* PH adsorbed on the Co/Si termination of CoSi(100): r²SCAN+rVV10//rev-vdW-DF2 (remark: the same calculation in rev-vdW-DF2 missed its lab check; some starts fell apart, so it may be short-lived; the slab's lower magnetic state isn't used) E_form using PH3 gas and H2 gas as references -1.26 eV
* CHCHCCCH adsorbed on Ni/Si-terminated NiSi(111): optB88-vdW//rev-vdW-DF2 (remark: the same calculation in rev-vdW-DF2 missed its lab check) E_form using CH4 gas and H2 gas as references 5.91 eV
* O-vacancy defect near the interface between Al2O3 and GaN(0001), N-face (000-1) GaN/a-Al2O3 interface 2, site 2.9 Å into the Al2O3, bonded to 3 Al, E_F = E_VBM of GaN, μ from O2 molecules: HSE06 (remark: one site in one model; includes a wider rearrangement of the stack; a lower structure may be missing; not checked against measurements) formation energy (q = +2) 2.39 eV
* CH3NC(CH3)NCH(ads) on Rh(111): r²SCAN+rVV10//rev-vdW-DF2 (remark: the same calculation in rev-vdW-DF2 missed its lab check; some starts fell apart, so it may be short-lived; the slab's lower magnetic state isn't used) formation energy relative to CH4(g), NH3(g) and H2(g) 4.00 eV
* Sc(CH3C(CH2)CH3)I2 adsorbed on Al3Sc(111) terminated by both Al and Sc atoms: r²SCAN+rVV10//rev-vdW-DF2 (remark: the same calculation in rev-vdW-DF2 missed its lab check) reaction energy to form it from solid scandium and gaseous CH4, HI and H2 -2.83 eV
* interstitial F in amorphous In-Ga-Zn-O with an In:Ga:Zn atomic ratio of 4:2:3, fluoride site at q = -1, F–In bond lengths 2.25, 2.31 and 2.47 Å, E_F at the CBM, referenced to ½F2: DD-PBE0 (remark: a learned potential made the glass; not checked against measurements; one site in one model) defect formation energy, q = -1 -3.54 eV
* SiC(CH3)(NCH3)2(ads) on Ir(111): r²SCAN+rVV10//rev-vdW-DF2 (remark: the same calculation in rev-vdW-DF2 missed its lab check) reaction energy of formation from gaseous CH4, NH3, SiH4 and H2 4.17 eV
* chlorine interstitial defect in a-Ga-Zn-O, Ga/Zn = 1/5, mean over 3 sites with 3 Zn around the defect's anion, Fermi level at the conduction band minimum, against ½Cl2: HSE06 (remark: a learned potential made the glass; not checked against measurements) defect formation energy, q = -1 -1.06 eV
* interstitial Cl in amorphous In-Ga-Zn-O with an In:Ga:Zn atomic ratio of 1:1:4, site-averaged, E_F at the CBM, relative to ½Cl2: HISS (remark: a learned potential made the glass; not checked against measurements) defect formation energy, q = -1 -1.68 eV
* interstitial O2 in a-InGaZnO4 (cooling rate 270 K/ps), void-adjacent site where it sits as triplet O2 in charge state 0, neither O bonded to a metal, E_F at the CBM, relative to O2 gas: HSE06 (relaxed in HSE06) (remark: a learned potential made the glass; not checked against measurements, and a related check on crystals missed; without dispersion; one site in one model) defect formation energy, q = 0 0.15 eV, defect formation energy, q = -1 -0.14 eV, defect formation energy, q = -2 -0.39 eV
* adsorbed CH3CH(C)CH3 on the Al-terminated γ-TiAl(110) surface: rev-vdW-DF2 (remark: this method missed its lab check) E_form using CH4 gas and H2 gas as references 2.56 eV
* Si vacancy near the SiO2/Si(001) interface (model 3), at a depth of 2.0 Å in the Si from interface 2, site bound to 4 Si, Fermi energy at the Si valence band edge, Si as reference state: HISS (remark: one site in one model; the defect moves or rebonds away from this site; includes a wider rearrangement of the stack; not checked against measurements) formation energy (q = -2) 6.26 eV
* NH2(ads) on IrSi(011) (b < a < c setting) with outermost Si layer: optB88-vdW//rev-vdW-DF2 (remark: the same calculation in rev-vdW-DF2 missed its lab check) E_form using NH3 gas and H2 gas as references -0.95 eV
* a-InGaZnO (In:Ga:Zn = 5:1:6) with one O atom replaced by F, fourfold O site in the pristine host with Ga at 1.87 Å and Zn at 2.02, 2.10 and 2.14 Å, E_F = E_C, ½F2 and ½O2 as references: HSE06 (remark: a learned potential made the glass; not checked against measurements; one site in one model; may include the glass's own relaxation) defect formation energy, q = +1 -1.41 eV, defect formation energy, q = -1 0.08 eV
* N_O defect in a-In-Ga-O (In/Ga = 3/1), threefold O site in the pristine host with Ga at 1.82 Å and In at 2.23 and 2.24 Å, E_F = E_C, ½N2 and ½O2 as references: DD-PBE0 (remark: a learned potential made the glass; not checked against measurements, and a related check on crystals missed; one site in one model) defect formation energy, q = +1 5.21 eV, defect formation energy, q = -1 3.62 eV
* Mo(NH3)(PF3)5* on the Mo/N-terminated β-Mo2N(001) surface: RPBE//rev-vdW-DF2 (remark: the same calculation in rev-vdW-DF2 missed its lab check) formation energy relative to Mo(s), HF(g), PH3(g), NH3(g) and H2(g) -6.41 eV
* interstitial F in amorphous In-Ga-Zn oxide (In:Ga:Zn = 3:2:1), at a site where it rests at charge -1 as a fluoride ion, with F bonded to In at 2.18 Å, In at 2.38 Å, Fermi level at the conduction band minimum, against ½F2: DD-PBE0 (remark: a learned potential made the glass; not checked against measurements; one site in one model) defect formation energy, q = -1 -3.21 eV
* O-precovered Ru(0001) (9.8 O per nm²) with adsorbed Ru(CO)2, periodic surface cell of 1.02 square nanometres: r²SCAN+rVV10//rev-vdW-DF2 (remark: the same calculation in rev-vdW-DF2 missed its lab check on clean surfaces) reaction energy to form it from solid ruthenium and gaseous CH4, H2O and H2 4.09 eV, shift in adsorption energy vs. the clean surface (positive if weaker) 1.06 eV
* an interstitial O2 molecule in amorphous In-Zn oxide (In:Zn = 1:5), mean over sites beside voids, Fermi level at the conduction band minimum, against O2 gas: HISS (remark: a learned potential made the glass; not checked against measurements, and a related check on crystals missed; without dispersion) defect formation energy, q = -1 -0.04 eV, defect formation energy, q = -2 -0.84 eV
* F on O's site in amorphous In-Ga-Zn oxide (In:Ga:Zn = 2:3:1), at an O site originally bonded to Ga at 1.86 Å, Zn at 2.05 Å, In at 2.10 Å, In at 2.30 Å, Fermi level at the conduction band minimum, against ½F2 and ½O2: r2SCAN (remark: a learned potential made the glass; not checked against measurements; one site in one model) defect formation energy, q = +1 -0.91 eV, defect formation energy, q = -1 1.62 eV
* CH3N(CH)CH2CN(CH3)CH3(ads) on Ni(111): optB88-vdW//rev-vdW-DF2 (remark: the same calculation in rev-vdW-DF2 missed its lab check) formation energy relative to CH4(g), NH3(g) and H2(g) 5.77 eV
* SiI on Si-terminated tetragonal MoSi2(112): rev-vdW-DF2 (remark: this method missed its lab check; the surface itself rearranges; some starts fell apart, so it may be short-lived) formation energy relative to SiH4(g), HI(g) and H2(g) -1.22 eV
* interstitial F in amorphous In-Ga-Zn oxide (In:Ga:Zn = 10:1:1), at a site where it rests at charge -1 as a fluoride ion, with F bonded to In at 2.19 Å, In at 2.28 Å, In at 2.32 Å, Fermi level at the conduction band minimum, against ½F2: HSE06 (remark: a learned potential made the glass; not checked against measurements; one site in one model) defect formation energy, q = -1 -2.31 eV
* a-HfO2/a-Al2O3 interface with a nearby oxygen vacancy, a-Al2O3 side, 1.0 Å from interface 2, local coordination 2 Al + 1 Hf, Fermi level at the valence band maximum of a-HfO2, O2 molecule reference: r2SCAN (remark: one site in one model; not checked against measurements) formation energy (q = +1) 3.85 eV, formation energy (q = 0) 6.52 eV